ordered K0.5Na0.5TaO3 in Amm2; GGA-PBEsol (remark: without LO-TO splitting); highest optical phonon frequency at Γ 875 cm^-1
ZrTiV3Ni in R3m; PET-OMat-S (machine-learned potential); volume per atom 15 Å^3/atom
aluminium monosulfide in Pnnm; GGA-PBEsol; S-wave velocity of the polycrystalline material 2.700 km/s; Debye temperature (elastic) 316.8 K
KScTe2 in R-3m; r2SCAN meta-GGA; bulk modulus B_0 33 GPa
ordered Cs2.5K0.5Sb in P-6m2; HSE06 hybrid DFT; calculated bandgap 0.5 eV
NiZn2Cu4 in R3m; optPBE-vdW; calculated bandgap 0.0 eV
C10H10Cl4N2Pt in C2/m, at 3 GPa; rVV10 (remark: without LO-TO splitting); highest optical phonon frequency at Γ 3175 cm^-1
IrRhCoCu in P3m1; GGA-PBEsol; formation energy 0.1 eV per atom